First-principles data

compound & symmetry & case & theory & remark & defect formation energy [eV] \\
\hline
Ba$_{3}$AlN$_{3}$ & P6$_{3}$/m, hexagonal & Al$_{\mathrm{i}}^{0}$, 42-atom cell, from the pure elements & HSE06 hybrid DFT & doubtful: it includes the strain energy of another functional's geometry & -0.2 \\
MnPd9Ni2 & P4/mmm & neutral Mn-on-Pd antisite (site 1 of 4), 48-atom cell, from the pure elements & r2SCAN meta-GGA & doubtful: the cells may be in different spin or electronic states, so their differences needn't come from the stated change & -0.9 \\
Cs$_{2}$CoS$_{2}$F & P$\bar{3}$m1, trigonal & Co$_{\mathrm{i}}^{0}$, 24-atom cell, from the pure elements & r2SCAN meta-GGA & doubtful & 1.4 \\
FeCo$_{3}$Al$_{2}$ & P4/mmm, tetragonal & V$_{\mathrm{Co}}^{0}$ (14-fold site), 24-atom cell, from the pure elements & PET-OMat-S (machine-learned potential) & - & 1.5 \\
AlBN2 & P3m1 & neutral N-on-Al antisite, 36-atom cell, from the pure elements & PBEsol+D3(BJ) & doubtful: it includes the strain energy of another functional's geometry & 6.3 \\
Ga$_{2}$AlN$_{2}$As & Pm, monoclinic & As$_{\mathrm{Ga}}^{0}$ (site 1 of 4), 24-atom cell, from the pure elements & r²SCAN+D3(BJ)-ATM+SOC & - & 2.9 \\
TaPt2S3Se3 & P3m1 & neutral S vacancy (site 2 of 3), 36-atom cell, from the pure elements & rVV10 & - & 1.8 \\
Pt$_{4}$S$_{2}$Se$_{5}$Te & P3m1, trigonal & V$_{\mathrm{S}}^{0}$ (site 1 of 2), 36-atom cell, from the pure elements & rVV10 & - & 1.7 \\
YbBi$_{2}$O$_{4}$I & P4/mmm, tetragonal & V$_{\mathrm{Bi}}^{0}$, 32-atom cell, from the pure elements & DFT (PBEsol) & - & 5.6 \\
CdAl$_{2}$Te$_{4}$ & P$\bar{4}$2m, tetragonal & He$_{\mathrm{i}}^{0}$, 28-atom cell, from the pure elements & PET-OMat-S (machine-learned potential) & - & 0.4 \\
HgZn$_{5}$S$_{4}$Te$_{2}$ & R3, rhombohedral & Hg$_{\mathrm{S}}^{0}$ (site 1 of 2), 24-atom cell, from the pure elements & HSE06 hybrid DFT & doubtful: it includes the strain energy of another functional's geometry & 3.4 \\
YB & Cmcm, orthorhombic & V$_{\mathrm{B}}^{0}$, 36-atom cell, B-rich & PET-MAD-S 1.6 (machine-learned potential) & - & 2.4 \\
Ga$_{8}$P$_{7}$As & Fmm2, orthorhombic & V$_{\mathrm{P}}^{0}$ (site 2 of 3), 32-atom cell, from the pure elements & DFT (PBEsol) & doubtful & 3.4 \\
Ti$_{3}$AlB$_{4}$ & Pmmm, orthorhombic & V$_{\mathrm{Ti}}^{0}$ (12-fold site), 32-atom cell, from the pure elements & DFT (PBEsol) & - & 5.7 \\
WMoRuRh & Pmmm, orthorhombic & Mo$_{\mathrm{Rh}}^{0}$, 32-atom cell, from the pure elements & DFT (PBEsol) & - & 1.6 \\
Sr4Zn3Ga & Pmm2 & neutral Zn vacancy (site 3 of 3), 32-atom cell, from the pure elements & rev-vdW-DF2 & doubtful: it includes the strain energy of another functional's geometry & 0.8 \\